Computed values

optB88-vdW//rev-vdW-DF2 gives Co(iPr-amd)2 adsorbed on Co/Si-terminated CoSi(100) precovered with 20.5 Co per nm² (1.56 nm² cell, iPr-amd: N,N'-diisopropylacetamidinate) (remark: the same calculation in rev-vdW-DF2 missed its lab check on clean surfaces) an adsorption energy (negative if bound) of -5.08 eV. r2SCAN+rVV10 gives an m-ZrO2 (001) slab in vacuum (P21/c, 6 cation layers) (p(2×1), clean surfaces, 2 Al on Zr sites plus 1 O vacancy per 54 Å², dopants one cation layer below the surface) (remark: not checked against measurements) a mean change on doping in the bond vectors of cation layer 1 (counted from the face near the dopants) of 0.26 Å, a mean change on doping in the bond vectors of cation layer 2 (counted from the face near the dopants) of 0.63 Å, a mean change on doping in the bond vectors of cation layer 3 (counted from the face near the dopants) of 0.33 Å, a mean change on doping in the bond vectors of cation layer 4 (counted from the face near the dopants) of 0.06 Å, a mean change on doping in the bond vectors of cation layer 5 (counted from the face near the dopants) of 0.03 Å and a mean change on doping in the bond vectors of cation layer 6 (counted from the face near the dopants) of 0.02 Å. transition-state theory on RPBE predicts that a Zn adatom on Fe(100) (remark: the same calculation in r2SCAN+rVV10 missed its lab check on barriers; the prefactor is assumed, and may be tenfold off) has a rate per path of exchange with a surface atom (25 °C) of 440 s⁻¹, a rate per path of exchange with a surface atom (100 °C) of 51000 s⁻¹, a rate per path of exchange with a surface atom (250 °C) of 1.1e+07 s⁻¹ and a rate per path of exchange with a surface atom (400 °C) of 2.3e+08 s⁻¹. rev-vdW-DF2//r2SCAN+rVV10 predicts that the reaction Ga(CH3)2* → GaCH3* + CH3* (decomposition of an adsorbed fragment; the group's CH3 moves to a surface Ge atom that is three or more bonds from its site, and its Ga atom bonds to a surface Ge atom that is two bonds from its site) at the two atoms of one dimer (Ge-Ga(CH3)2 and Ge-CH3) on otherwise clean Ge(001)-2×1 (2.56 nm² cell) (remark: r2SCAN+rVV10 missed its lab check on barriers; may be too high, as neighbouring dimers tilt alike at a saddle) has an activation barrier of 0.48 eV and a reverse barrier of 0.70 eV. LAK on r2SCAN geometries predicts that a Ga atom (bonded to 4 O; 2.89 Å from the defect) at an O vacancy (charge 0; the missing O was bonded to 2 Ga and 1 Zn; nearest metals Ga at 1.6 Å, Ga at 1.6 Å, Zn at 2.3 Å, Ga at 2.9 Å and Ga at 3.2 Å) in non-crystalline Ga-Zn oxide of metal composition Ga:Zn = 5:1 (remark: such values missed their lab check; a learned potential made the glass) has a quadrupole coupling C_Q of ⁷¹Ga of 17.0 MHz. r2SCAN on HSE06 geometries gives a nearest-neighbor Nb(Hf)–Si(Hf) pair in monoclinic HfO2 (space group #14) (charge 0, spin 1/2, about C1 symmetry, nucleus: Si with 4 O at 1.64 to 1.72 Å, part of the defect, 3.81 Å from the atom with the most spin) a net spin on the atom (in its Voronoi cell) of 0.001 electrons. transition-state theory with Eckart tunneling on PW6B95-D3(BJ)//ωB97X-D3(BJ) gives the gas-phase oxidative addition CuCp + H2O → CuHCp(OH) (remark: the same calculation in ωB97M-V missed its lab check on rates; may be far slower at low pressure) a log10 of the rate constant in cm³ molecule⁻¹ s⁻¹ (100 °C, high-pressure limit) of -24.9, a log10 of the rate constant in cm³ molecule⁻¹ s⁻¹ (200 °C, high-pressure limit) of -22.2, a log10 of the rate constant in cm³ molecule⁻¹ s⁻¹ (300 °C, high-pressure limit) of -20.4 and a log10 of the rate constant in cm³ molecule⁻¹ s⁻¹ (400 °C, high-pressure limit) of -19.1. r2SCAN gives a Zn atom (bonded to 4 O at 1.98 to 2.02 Å) (the higher in coupling of 2 such) in non-crystalline In-Zn oxide of metal composition In:Zn = 1:5 (undefected host, quenched structure no. 5) (remark: such values missed their lab check; a learned potential made the glass) a quadrupole coupling C_Q of ⁶⁷Zn of 18.3 MHz and a field-gradient asymmetry η of 0.80. r2SCAN gives an O atom (bonded to 2 In and 2 Zn; 2.50 Å from the defect) at an O vacancy holding two H (charge 0; as two H on metals; the missing O was bonded to 3 In and 1 Zn; nearest metals Zn at 1.9 Å, In at 2.1 Å, In at 2.2 Å, In at 2.8 Å and In at 3.0 Å) in non-crystalline In-Zn oxide of metal composition In:Zn = 1:1 (remark: not checked against measurements; a learned potential made the glass; with the core hole its sign may differ) an initial-state O 1s binding-energy shift (relative to its element's mean in the defect-free film) of 0.27 eV and an initial-state O 1s binding-energy shift (relative to the same atom without the defect) of 0.07 eV. HSE06 ΔSCF on r2SCAN geometries gives a Zn atom (neighbours O at 1.99, 2.03, 2.06 and 2.08 Å; H at 1.73 Å; nearest metal In at 2.93 Å; 1.73 Å from the defect) at an O vacancy with one H 2.7 Å away (charge -1; as H on metal; the missing O was bonded to 1 In and 2 Zn; the metals nearest to the vacant site are Zn at 1.2 Å, Zn at 1.8 Å, In at 2.3 Å, Ga at 2.9 Å and Ga at 2.9 Å) in InGaZnO4 in the amorphous state (remark: not checked against measurements; a learned potential made the glass; metals trap two of the electrons, and in HSE06 such forms are almost never as stable as charge +1; without the cell's charged background, about 0.2 eV higher per unit of positive charge) a core-level Zn 2p binding-energy shift (relative to its element's mean in the defect-free film) of -0.15 eV. HISS gives a near-interface Al-O bond (regular, non-defective) in the Al2O3/In0.5Ga0.5As(001) stack with the As-terminated substrate (1.0 Å into the amorphous Al2O3 from interface 1, the upper As-terminated (001) face of In0.5Ga0.5As against Al2O3, total charge 0, reaction: Al-O + HCl → Al-Cl + H-O) (remark: one path at one site in one model; the bonds that change differ from those named; an end point may not be fully relaxed; more than one step, with one saddle converged; not checked against measurements) a reverse barrier of 2.17 eV. RPBE + transition-state theory with a kT/h prefactor predicts that near-interface V_O, SiO2 on the polar faces of Al0.25Ga0.75N (1.1 Å into the amorphous SiO2 from interface 2, the N face, (000-1), of Al0.25Ga0.75N against SiO2, total charge 0, reaction: Si-Si + a free H atom → Si• + H-Si, or a bridge of H) (remark: one path at one site in one model; not checked against measurements) has a log10 of the zero-point-corrected forward rate per second (at 125 °C) of 9.6, a log10 of the zero-point-corrected forward rate per second (at 400 °C) of 11.2, a log10 of the zero-point-corrected reverse rate per second (at 125 °C) of -3.1 and a log10 of the zero-point-corrected reverse rate per second (at 400 °C) of 3.7. r2SCAN predicts that an O atom (bonded to 4 In; 3.78 Å from the defect) at an O vacancy holding one H (charge -1; as H on metal; the missing O was bonded to 1 In and 2 Zn; nearest metals Zn at 1.2 Å, In at 1.8 Å, Zn at 2.0 Å, Zn at 3.2 Å and Zn at 3.3 Å) in In-Ga-Zn oxide (amorphous, 2:1:3 metal atomic ratio) (remark: not checked against measurements; a learned potential made the glass; it may ionize in a larger cell; metals trap two of the electrons, and in HSE06 such forms are almost never as stable as charge +1; without the cell's charged background, about 0.2 eV higher per unit of positive charge; with the core hole its sign may differ) has an initial-state O 1s binding-energy shift (relative to its element's mean in the defect-free film) of -0.23 eV and an initial-state O 1s binding-energy shift (relative to the same atom without the defect) of 0.01 eV. rev-vdW-DF2//r2SCAN+rVV10 predicts that the reaction Ge2H6(g) → GeH3* + GeH3* (dissociative adsorption) at the two atoms of one dimer (bare Si and bare Si) on otherwise hydrogen-covered Si0.25Ge0.75(001)-(2×1) surface, epitaxially strained to the Si lattice parameter (−3.0%) (surface cell area 2.36 nm²) (remark: r2SCAN+rVV10 missed its lab check on barriers; a lower path may exist; one random arrangement of the alloy) has an activation barrier (from the adsorbed state) of 0.62 eV, a transition-state energy (relative to the separated reactants) of 0.12 eV, a reverse barrier of 2.46 eV and an overall barrier (largest rise from any state to a later one) of 0.62 eV. r2SCAN+rVV10 predicts that a surface O atom (bonded to 2 H and La; donating 2 H bonds to O; 0.5 Å above the adsorbate-free surface's top heavy atom) beside reacted acetylacetone (enol) (split into C5H7O2 (on La) and H (on O)) on hydroxylated h-La2O3(0001) with 10.0 OH nm⁻² (adsorbate coverage of 0.83 per nm²) (remark: one of several forms of this termination; the surface is metastable, as it has a lower form; other products may be lower) has a shortest bond length O-H of 0.97 Å, a longest bond length O-H of 1.00 Å, a bond length O-La of 2.76 Å and a shortest hydrogen-bond length from H to its acceptor (donated to O) of 1.67 Å. r2SCAN on PBEsol geometries predicts that substitutional Cr (Al site) at the 1/2⟨110⟩ dislocation of 60° character in Al (space group #225) (slip vector 1/2⟨110⟩ on (111), line sense along ⟨110⟩, one defect per 8.5 Å of dislocation length) (remark: this method missed its lab check; relaxed with another moment than this method's) has a binding energy to the dislocation (positive if they attract) of 0.04 eV. PBEsol at r2SCAN's lattice predicts that a nearest-neighbor Se(As)–Si(As) pair in AsGa (charge 0, Cs symmetry, local vibrational mode: the 2nd highest of 3) has a harmonic wavenumber (64-site cell, one k-point) of 394 cm-1. r2SCAN predicts that an In atom (bonded to 6 O; 2.58 Å from the defect) at interstitial H (charge -1; as a hydroxyl; nearest metals In at 2.4 Å, In at 2.6 Å, Zn at 2.7 Å, Zn at 2.7 Å and In at 2.8 Å) in non-crystalline In-Zn oxide of metal composition In:Zn = 2:1 (remark: not checked against measurements; a learned potential made the glass; it may ionize in a larger cell; metals trap two of the electrons, and in HSE06 such forms are almost never as stable as charge +1; without the cell's charged background, about 0.2 eV higher per unit of positive charge; with the core hole its sign may differ) has an initial-state In 1s binding-energy shift (relative to its element's mean in the defect-free film) of -0.27 eV and an initial-state In 1s binding-energy shift (relative to the same atom without the defect) of -0.36 eV. rev-vdW-DF2//r2SCAN+rVV10 gives the ligand transfer F* + PCl3 → Cl* + PFCl2, which hands Cl to a top Zn atom (originally bonded to 4 F and 1 O) on (10-10) surface of fluorinated wurtzite-type ZnO, 11.9 F atoms/nm² (surface unit cell of 1.34 nm²) (remark: r2SCAN+rVV10 missed its lab check on barriers; a higher saddle may lie on the way; the barrier may be largely the molecule's release from another site; the surface is metastable, as it has a lower form) an activation barrier (from the adsorbed state) of 0.56 eV, a transition-state energy (relative to the separated reactants) of 0.15 eV and a reverse barrier (from the adsorbed products) of 0.50 eV. r2SCAN+rVV10 on rescaled r2SCAN geometries gives O(i) migration in MoSi2 (space group #139) (remark: not checked against measurements) a migration barrier for diffusion in three dimensions (without zero-point energy) of 0.93 eV and a migration barrier for diffusion in three dimensions (with zero-point energy from r2SCAN) of 0.90 eV. DD-r2SCAN predicts that a nearest-neighbor Sc(Hf)–Ta(Hf) pair in ordered Hf0.5Zr0.5O2 (space group #7) (ordered alloy, ground-state structure in each charge state) (remark: the supercell may bias an open shell's anisotropy; not checked against measurements) has a lowest principal value of the elastic dipole (positive if it expands the crystal) (charge +1, Fermi level at the valence band top) of -7.1 eV, a middle principal value of the elastic dipole (positive if it expands the crystal) (charge +1, Fermi level at the valence band top) of -2.9 eV and a highest principal value of the elastic dipole (positive if it expands the crystal) (charge +1, Fermi level at the valence band top) of -2.1 eV. r2SCAN gives interstitial H next to interstitial H in ZrSiO4 (space group I41/amd) (charge 0, C2 symmetry, atom: one of the defect's two H, with 1 H and 1 Zr as neighbours) a single-atom (Einstein) wavenumber (stiffest axis, with all other atoms held) of 3171 cm-1, a single-atom (Einstein) wavenumber (middle axis, with all other atoms held) of 997 cm-1 and a single-atom (Einstein) wavenumber (softest axis, with all other atoms held) of 789 cm-1. HSE06 predicts that N on Si's site next to interstitial O in diamond cubic Si (space group Fd-3m) (net spin 0 μB at charge +1 and 1 μB at charge 0) (remark: one vibration describes it poorly; such values missed their lab check) has a Huang Rhys factor (charge +1, from the geometry of charge 0) of 9.2, an effective phonon energy (charge +1, along the +1/0 configuration coordinate) of 32 meV, a Huang Rhys factor (charge 0, from the geometry of charge +1) of 27 and an effective phonon energy (charge 0, along the +1/0 configuration coordinate) of 21 meV. r2SCAN predicts that an O atom (bonded to 2 Ga and 1 Zn; to 3 Ga without the defect; 2.54 Å from the defect) at an O vacancy (charge 0; the missing O was bonded to 2 In, 1 Ga and 1 Zn; nearest metals Zn at 1.4 Å, In at 1.8 Å, In at 2.3 Å, Ga at 2.7 Å and Ga at 3.8 Å) in In-Ga-Zn oxide (amorphous, 2:3:1 metal atomic ratio) (remark: such values missed their lab check; a learned potential made the glass; the sign means little, as η is near 1) has a quadrupole coupling C_Q of ¹⁷O of 3.42 MHz and a field-gradient asymmetry η of 0.98. HSE06 on r2SCAN geometries predicts that an In atom (bonded to 5 O at 2.05 to 2.45 Å) in non-crystalline In-Ga oxide of metal composition In:Ga = 1:2 (undefected host, quenched structure no. 8) (remark: such values missed their lab check, which had only other elements; a learned potential made the glass) has a quadrupole coupling C_Q of ¹¹⁵In of -357 MHz. r2SCAN+rVV10 on rescaled rev-vdW-DF2 geometries predicts that P at a subsurface interstitial site of Cu(100) (1.7 P/nm², most stable site at a depth of 2.15–4.3 Å) (remark: the same calculation in rev-vdW-DF2 missed its lab check on pure metals) has an absorption energy (P taken from gaseous PH3 minus 3/2 H2, negative if exothermic) of 2.21 eV and an energy relative to P on the surface of 3.47 eV. PBEsol ΔSCF on r2SCAN+rVV10 geometries predicts that a Si atom (bonded to 3 H and N, and to N of the surface) of intact adsorbed SiH3(NMe2) on pristine AlN(10-10) (adsorbate coverage of 1.08 per nm²) (remark: not checked against measurements; at best metastable, as a reacted form is lower) has a core-level Si 2p3/2 binding-energy shift (relative to Si bonded to 3 H and N in gaseous SiH3(NMe2)) of -0.62 eV. r2SCAN+rVV10 gives the ligand transfer Cl* + Zn(CH3)2 → CH3* + ZnCl(CH3), which hands CH3 to a top Ni atom (originally bonded to 5 Cl) on (10-14)-oriented NiCl2 surface (surface unit cell of 1.44 nm²) a zero-point correction to the adsorption energy before reaction of 0.03 eV. HSE06 (partly with r2SCAN force constants) + T-matrix and Boltzmann transport gives a Cd(C) center in 4H-CSi (space group #186) (4H crystal, h site of the C sublattice, uncharged defects, spin 2S = 2, n_def = 1×10²⁰ cm⁻³) (remark: the same calculation in r2SCAN missed its lab check; leaves out scattering by the defect's spin or reorientation; from a small supercell, whose images affect the defect strongly) a mean phonon-defect scattering rate from the mass change alone (2 THz) of 1.2 ns⁻¹, a mean phonon-defect scattering rate from the mass change alone (3 THz) of 8.9 ns⁻¹, a mean phonon-defect scattering rate from the mass change alone (4 THz) of 60 ns⁻¹, a mean phonon-defect scattering rate from the mass change alone (6 THz) of 330 ns⁻¹, a mean phonon-defect scattering rate from the mass change alone (8 THz) of 82 ns⁻¹ and a mean phonon-defect scattering rate from the mass change alone (12 THz) of 74 ns⁻¹. HISS gives O_i point defect near the interface of a-HfO2 on a-In3GaZn2O8 (amorphous In3GaZn2O8 layer, 5.4 Å away from interface 2, bonded to 2 oxygen when the charge is +2, and to 2 indium and 1 zinc when it is -2) (remark: one site in one model; includes a wider rearrangement of the stack; the defect moves or rebonds away from this site; not converged with the cell's size; its depth differs with its charge; the same calculation in HSE06 missed its lab check) a transition level above valence band of amorphous In3GaZn2O8 (0/-2) of 1.73 eV. a mean-field microkinetic model on optB88-vdW//rev-vdW-DF2 (worse than guessing on published processes) predicts that thermal-mode ALD W on W(110) (precursor: WOCl4, co-reactant: B2H6) (doses: 10 Pa for 2 s then 100 Pa for 10 s, with 5 s purges) (remark: this model missed its lab check; near this end, the outcome rests on a by-product's vapour pressure, which is very unsure) has a lowest temperature of the ALD window (scanned from 50 to 400 °C) of 100 °C. HSE06 on r2SCAN geometries gives an O atom (bonded to 1 In and 3 Zn; 3.31 Å from the defect) at an O vacancy with one H 3.4 Å away (charge -1; as H on metal; the missing O was bonded to 3 In and 1 Zn; the metals nearest to the vacant site are In at 1.7 Å, In at 2.0 Å, In at 2.4 Å, In at 2.5 Å and Zn at 3.7 Å) in non-crystalline In-Zn oxide of metal composition In:Zn = 5:1 (remark: such values missed their lab check; a learned potential made the glass; the structure isn't a minimum in HSE06; it may ionize in a larger cell; metals trap two of the electrons, and in HSE06 such forms are almost never as stable as charge +1) a quadrupole coupling C_Q of ¹⁷O of 2.36 MHz.